{"formula": "3C-SiC", "case": "C-site Al (Al_C), q = +1, 2S = 2, no scattering by free electrons or holes", "xc": "HSE06 (partly with r2SCAN force constants) + T-matrix and Boltzmann transport", "remark": "the same calculation in r2SCAN missed its lab check on dopants that give free carriers; the defect's scattering is probably a little low; leaves out scattering by the defect's spin or reorientation; may not be converged in the phonon mesh; rough, as its electronic state depends on the k-points", "lattice thermal conductivity at room temperature for a defect concentration of 1 × 10¹⁷ cm⁻³ [W/m·K]": 536, "phononic thermal conductivity at room temperature with 1 × 10¹⁸ defects per cubic centimeter [W/m·K]": 503, "κ_ph (T = 300 K, n_def = 1 × 10¹⁹ cm⁻³) [W/m·K]": 375, "lattice thermal conductivity at room temperature for a defect concentration of 1 × 10²⁰ cm⁻³ [W/m·K]": 193}
{"formula": "C", "sg": "Fd-3m", "case": "Mo on C's site, charge -1, 1 unpaired electron, no free-carrier scattering, 1e20 defects/cm³", "xc": "HSE06 (partly with r2SCAN force constants) + T-matrix and Boltzmann transport", "remark": "the same calculation in r2SCAN missed its lab check on dopants that give free carriers; leaves out scattering by the defect's spin or reorientation; rough, as its electronic state depends on the k-points; the force constants are rough", "LTC at room temperature with the defect modelled solely by its mass difference ΔM [W/m·K]": 599, "κ_lat at room temperature with the defect modeled as a pure force-constant perturbation [W/m·K]": 756}
{"formula": "monoclinic HfO2", "case": "O-site P (P_O), O site with CN = 3, charge q = +5, P off-site after optimization, akin to a close interstitial–vacancy pair, carrier scattering excluded, directional avg.", "xc": "r2SCAN + T-matrix and Boltzmann transport", "remark": "this method missed its lab check on dopants that give free carriers; the defect's scattering is probably a little low; the host's anharmonic force constants fit less well than usual", "lattice thermal conductivity at room temperature for a defect concentration of 1 × 10¹⁷ cm⁻³ [W/m·K]": 13.0, "phononic thermal conductivity at room temperature with 1 × 10¹⁸ defects per cubic centimeter [W/m·K]": 12.9, "κ_ph (T = 300 K, n_def = 1 × 10¹⁹ cm⁻³) [W/m·K]": 12.2, "lattice thermal conductivity at room temperature for a defect concentration of 1 × 10²⁰ cm⁻³ [W/m·K]": 8.76, "lattice thermal conductivity at room temperature for a defect concentration of 1 × 10²¹ cm⁻³ [W/m·K]": 3.99}
{"formula": "indium nitride InN", "case": "In-site Mg (Mg_In), defect charge -1, concentration 1e20 cm⁻³, carrier-phonon scattering not included", "xc": "r2SCAN + T-matrix and Boltzmann transport", "remark": "this method missed its lab check on dopants that give free carriers; the defect's scattering is probably a little low", "lattice thermal conductivity perpendicular to the c axis at room temperature [W/m·K]": 65.8, "phonon thermal conductivity parallel to the c-axis at room temperature [W/m·K]": 70.3}
{"formula": "Si", "case": "substitutional O dopant (O_Si), neutral charge state, relaxed off-site O, interstitial-vacancy-like configuration", "xc": "r2SCAN + T-matrix and Boltzmann transport", "remark": "this method missed its lab check", "lattice thermal conductivity at room temperature for a defect concentration of 1 × 10¹⁷ cm⁻³ [W/m·K]": 164, "phononic thermal conductivity at room temperature with 1 × 10¹⁸ defects per cubic centimeter [W/m·K]": 155, "κ_ph (T = 300 K, n_def = 1 × 10¹⁹ cm⁻³) [W/m·K]": 117, "lattice thermal conductivity at room temperature for a defect concentration of 1 × 10²⁰ cm⁻³ [W/m·K]": 51.4}
{"formula": "BN", "sg": "F-43m", "case": "Cr on B's site, charge +1, 2 unpaired electrons, no free-carrier scattering, 1e20 defects/cm³", "xc": "r2SCAN + T-matrix and Boltzmann transport", "remark": "this method missed its lab check on dopants that give free carriers; leaves out scattering by the defect's spin or reorientation", "LTC at room temperature with the defect modelled solely by its mass difference ΔM [W/m·K]": 387}
{"formula": "aluminum nitride AlN", "case": "N-site S (S_N), defect charge +1, conc. 1E20 cm-3, w/o free-carrier scattering, directional avg.", "xc": "HSE06 (partly with r2SCAN force constants) + T-matrix and Boltzmann transport", "remark": "the same calculation in r2SCAN missed its lab check on dopants that give free carriers", "LTC at room temperature with the defect modelled solely by its mass difference ΔM [W/m·K]": 285}
{"formula": "ZnInGaO4", "sg": "R3m", "case": "Co on Ga's site, ordered model, neutral, 2 unpaired electrons, 1e20 defects/cm³", "xc": "HSE06 (partly with r2SCAN force constants) + T-matrix and Boltzmann transport", "remark": "the same calculation in r2SCAN missed its lab check; leaves out scattering by the defect's spin or reorientation; the real, disordered material conducts heat much less well", "lattice thermal conductivity perpendicular to the c axis at room temperature [W/m·K]": 27.7, "phonon thermal conductivity parallel to the c-axis at room temperature [W/m·K]": 19.5}
{"formula": "gallium nitride GaN", "case": "H at an interstitial site (H_i), defect charge -1, conc. 1E20 cm-3, w/o free-carrier scattering, directional avg.", "xc": "HSE06 (partly with r2SCAN force constants) + T-matrix and Boltzmann transport", "remark": "the same calculation in r2SCAN missed its lab check on dopants that give free carriers; the defect's scattering is probably a little low", "phonon thermal conductivity at room temperature including only the defect's force-constant perturbation and not its mass [W/m·K]": 158}
{"formula": "bixbyite In2O3", "sg": "Ia-3", "case": "In-site Sc (Sc_In), In position of site symmetry C2, charge state 0", "xc": "r2SCAN + T-matrix and Boltzmann transport", "remark": "this method missed its lab check", "lattice thermal conductivity at room temperature for a defect concentration of 1 × 10¹⁷ cm⁻³ [W/m·K]": 13.4, "phononic thermal conductivity at room temperature with 1 × 10¹⁸ defects per cubic centimeter [W/m·K]": 13.4, "κ_ph (T = 300 K, n_def = 1 × 10¹⁹ cm⁻³) [W/m·K]": 13.4, "lattice thermal conductivity at room temperature for a defect concentration of 1 × 10²⁰ cm⁻³ [W/m·K]": 13.0, "lattice thermal conductivity at room temperature for a defect concentration of 1 × 10²¹ cm⁻³ [W/m·K]": 10.8}
{"formula": "Ge", "case": "substitutional Pb dopant (Pb_Ge), uncharged defects, concentration 1×10^20 cm^-3", "xc": "HSE06 (partly with r2SCAN force constants) + T-matrix and Boltzmann transport", "remark": "the same calculation in r2SCAN missed its lab check", "phonon thermal conductivity at room temperature with mean free paths limited to 20 nm by boundary scattering [W/m·K]": 7.00, "phonon thermal conductivity at room temperature with mean free paths limited to 100 nm by boundary scattering [W/m·K]": 13.4, "phonon thermal conductivity at room temperature with mean free paths limited to 1000 nm by boundary scattering [W/m·K]": 21.6}
{"formula": "α-Ga2O3", "sg": "R-3c", "case": "Fe on Ga's site, neutral, 5 unpaired electrons, 1e20 defects/cm³, averaged over directions", "xc": "r2SCAN + T-matrix and Boltzmann transport", "remark": "this method missed its lab check; leaves out scattering by the defect's spin or reorientation", "phonon thermal conductivity at room temperature with mean free paths limited to 20 nm by boundary scattering [W/m·K]": 5.97, "phonon thermal conductivity at room temperature with mean free paths limited to 100 nm by boundary scattering [W/m·K]": 9.29, "phonon thermal conductivity at room temperature with mean free paths limited to 1000 nm by boundary scattering [W/m·K]": 13.7}